Calculated properties

formula	symmetry	case	functional	remark	result
potassium metaphosphate (KPO3)	P2_1/c	Li_i center	DD-RSH-CAM	further charges may be stable	transition level above valence band (+1/0) 8.76 eV; transition level below conduction band (+1/0) 1.62 eV
monoclinic Bi2Te4O11	-	H_i center	r2SCAN with HSE06 band edges	further charges may be stable	transition level above valence band (+1/-1) 2.98 eV; transition level below conduction band (+1/-1) 1.09 eV